DFT results

WC predicts that Zn6LaSc in P4/mmm, no. 123 has a volume of 17 Å³ per atom.
SCAN+rVV10 gives NaIn3Sb2Te2 in P-4m2, no. 115 a volume of 36 Å³ per atom.
hybrid DFT (HSE06) gives Sc5NiAg4 in P4/mmm, no. 123 a volume of 19 Å³ per atom.
DFT (LDA) predicts that GaScB2N4 in I-4m2, no. 119 (remark: doubtful: it relaxed to a cell whose proportions differ from the given one's by over 8%) has a volume of 9 Å³ per atom.
DFT (r2SCAN) predicts that Ca4PBiS in I4mm, no. 107 (at 1 GPa) has a volume of 29 Å³ per atom.
DFT (PBEsol) predicts that NaBi in P63/mmc, no. 194 has a volume of 30 Å³ per atom.
DFT (PBEsol) gives ScPd8 in I4/mmm, no. 139 a volume of 15 Å³ per atom.
DFT (r2SCAN) gives RuCo3Ni4Ge4 in P3m1, no. 156 (remark: doubtful) a volume of 12 Å³ per atom.